compound  symmetry  system  theory  result
CaIrO3-type GeMgO$_{3}$  -  at p = 2 GPa  HSE06 hybrid DFT  distance from O to its farthest first-shell neighbor 2.023 angstrom; volume change -1.030 %
C$_{6}$H$_{4}$F$_{8}$N$_{2}$O$_{6}$  P$\bar{1}$  -  HSE06+D3  distance from O to its farthest first-shell neighbor 1.424 angstrom
CaGe4O9  C2  -1% biaxial strain in the (010) plane  r2SCAN meta-GGA  distance from O to its farthest first-shell neighbor 1.914 angstrom; out-of-plane strain ε$_{⊥}$ for the (010) orientation 0.974 %
Y2Si2O7  P21/m  -0.5% biaxial strain in the (010) plane  r2SCAN meta-GGA  distance from O to its farthest first-shell neighbor 1.677 angstrom; out-of-plane strain ε$_{⊥}$ for the (010) orientation 0.408 %
CO  Pnma  at 0.5 GPa  HSE06+D3  distance from O to its farthest first-shell neighbor 1.131 angstrom; volume change -10.18 %
C$_{3}$H$_{6}$O  P2$_{1}$/c  at p = 3 GPa  r²SCAN+D3(BJ)  distance from O to its farthest first-shell neighbor 1.217 angstrom; volume change -15.52 %
C$_{4}$Cl$_{6}$Ge$_{2}$O$_{4}$Ru  P2$_{1}$/c  at p = 4 GPa  HSE06+D3  distance from O to its farthest first-shell neighbor 1.131 angstrom; volume change -20.49 %
MoO$_{6}$Sr$_{3}$  C2/m  at p = 5 GPa  HSE06 hybrid DFT  distance from O to its farthest first-shell neighbor 1.906 angstrom; volume change -4.016 %
ordered MoOI$_{0.5}$Cl$_{3.5}$  P1  (100)-plane biaxial strain: -1.5%  r²SCAN+rVV10  distance from O to its farthest first-shell neighbor 1.706 angstrom; out-of-plane strain ε$_{⊥}$ for the (100) orientation 0.561 %
HfO$_{8}$Ta$_{2}$V  C222  at p = 9 GPa  r2SCAN meta-GGA  distance from O to its farthest first-shell neighbor 2.138 angstrom; volume change -5.296 %
C2I4O2Pt2  C2/c  +0.8% biaxial strain in the (010) plane  r²SCAN+D3(BJ)  distance from O to its farthest first-shell neighbor 1.137 angstrom; out-of-plane strain ε$_{⊥}$ for the (010) orientation -0.902 %
O$_{4}$Sn$_{3}$  P2$_{1}$/c  uniaxial [001] strain of -1.5%  r²SCAN+rVV10  distance from O to its farthest first-shell neighbor 2.112 angstrom; average transverse strain 0.661 %
C$_{22}$H$_{12}$N$_{2}$O$_{2}$S  P$\bar{1}$  at p = 1 GPa  rVV10  distance from O to its farthest first-shell neighbor 1.457 angstrom; volume change -5.746 %
B-O$_{5}$Ta$_{2}$  -  (001)-plane biaxial strain: +1%  HSE06 hybrid DFT  distance from O to its farthest first-shell neighbor 2.150 angstrom; out-of-plane strain ε$_{⊥}$ for the (001) orientation -0.769 %
Cu$_{2}$O$_{3}$Sr  Pmmn  (010)-plane biaxial strain: +0.8%  DFT (PBEsol)  distance from O to its farthest first-shell neighbor 1.977 angstrom; out-of-plane strain ε$_{⊥}$ for the (010) orientation -0.490 %
O$_{4}$SrW  P2/c  uniaxial [001] strain of +3%  DFT (PBEsol)  distance from O to its farthest first-shell neighbor 1.914 angstrom; average transverse strain -1.228 %
C$_{6}$H$_{11}$NO$_{2}$  Pna2$_{1}$  at p = 8 GPa  r²SCAN+D3(BJ)  distance from O to its farthest first-shell neighbor 1.259 angstrom; volume change -17.62 %
Ta6O  C2/m  at 6 GPa  r2SCAN meta-GGA  distance from O to its farthest first-shell neighbor 2.303 angstrom; volume change -2.573 %
KO$_{3}$Ru  P2$_{1}$/c  (001)-plane biaxial strain: +0.5%  HSE06 hybrid DFT  distance from O to its farthest first-shell neighbor 2.036 angstrom
C$_{10}$H$_{24}$P$_{2}$O$_{4}$  C2/m  uniaxial [001] strain of -1%  rVV10  distance from O to its farthest first-shell neighbor 1.269 angstrom; average transverse strain 0.478 %
AlLa$_{2}$LuO$_{6}$  Pm  uniaxial [001] strain of -1%  DFT (PBEsol)  distance from O to its farthest first-shell neighbor 2.456 angstrom; average transverse strain 0.281 %
Ca$_{2}$O$_{8}$SeW  P2/c  uniaxial [100] strain of +1.5%  HSE06 hybrid DFT  distance from O to its farthest first-shell neighbor 1.787 angstrom; average transverse strain -0.478 %
F$_{6}$NO$_{2}$Pt  Cmmm  at p = 6 GPa  r²SCAN+D3(BJ)  distance from O to its farthest first-shell neighbor 1.129 angstrom; volume change -12.34 %
alpha-Ga$_{4}$GeO$_{8}$  C2/m  uniaxial [010] strain of -3%  r2SCAN meta-GGA  distance from O to its farthest first-shell neighbor 2.128 angstrom; average transverse strain 1.030 %